DFT results

HfZrO4 (space group I41/a)
functional: PBE0@PBE
calculated lowest direct bandgap: 6.982 eV

ZrTiCoSi2 (space group I-4m2), Hf substituting for Zr, 1 in 5
functional: GGA-PBEsol
cell parameter a: 3.756 Å
length of lattice vector c: 10.58 Å
avg. dopant–NN distance (16 neighbors): 3.065 Å
per-atom volume change ΔV/V0: -0.233 %

In3GaSb4 (space group Cm, monoclinic)
functional: vdW-DF-cx
remark: doubtful: it includes the strain energy of another functional's geometry
formation energy from the elements: -0.07 eV per atom

ZnO (space group F-43m), (110) surface, 11.3 Å film
functional: TPSS
electron affinity χ: 4.68 eV
measured: ZnO (wurtzite, P63mc): electron affinity 4.35 eV

VMoSTe3 (space group P3m1, trigonal)
functional: DFT-LDA
density of electronic states g(E) within roughly 0.4 eV on either side of the Fermi level: 0.454 states/eV per atom
spin polarisation in the vicinity of the Fermi level: -12.85 %
maximum local spin moment: 0.664 μ_B

ZrTiSi2 (space group Pmn21), (100) surface, 7.4 Å film
functional: DFT-LDA
density of electronic states g(E) within roughly 0.2 eV on either side of the Fermi level: 0.608 states/eV per atom

B4 magnesium monoxide, (10-10) slab, 11.4 Å thick layer
functional: GGA-PBEsol
ionisation energy: 5.47 eV
measured: MgO (Fm-3m): ionisation energy 6.7 eV (MIES)

rock-salt nickelous oxide, (001) slab, 4.1 Å thick layer
functional: GGA-PBE
remark: not the ground state
E_vac − EF: 4.09 eV
measured: NiO (NaCl type, Fm-3m): work function 5.55 eV

TiNbCN (space group P3m1, trigonal)
functional: optB86b-vdW
density of electronic states g(E) within roughly 0.4 eV on either side of the Fermi level: 0.654 states/eV per atom

CoNiSi2 (space group P2_1, monoclinic), (001) slab, 8.8 Å thick layer
functional: GGA-PBE
remark: doubtful: it includes the strain energy of another functional's geometry
surface energy σ: 1.21 J/m2

SnGeS4 (space group P2/m, monoclinic), sheet, 1-layer-thick film
functional: PBE+D3(BJ)
ionisation energy: 6.48 eV

Zr3CN2 (space group P-3m1, trigonal)
functional: GGA-PBE
density of electronic states g(E) within roughly 0.4 eV on either side of the Fermi level: 0.298 states/eV per atom

Rb2KCrF6 (space group Fm-3m, cubic)
functional: GGA-PBEsol
highest Γ-point phonon frequency of the simulation cell: 545.5 cm⁻¹
maximum local spin moment: 2.791 μ_B

barium hypomanganate (space group R-3m, rhombohedral), neutral V(Ba) (6-fold site), 26-atom cell, chemical potentials of the pure elements
functional: GGA-PBEsol
remark: doubtful: two programs disagree under PBEsol
formation energy: 6.83 eV

Mo3ReS8 (space group Pmm2, orthorhombic), neutral V(S) (site 2 of 4), 24-atom cell, chemical potentials of the pure elements
functional: SevenNet-0 (machine-learned potential)
remark: doubtful: it includes the strain energy of another functional's geometry
formation energy: 1.77 eV

Mo2S3Se (space group Cm, monoclinic), sheet, 1-layer-thick film
functional: PBE+D3(BJ)
remark: doubtful
ionisation energy: 5.96 eV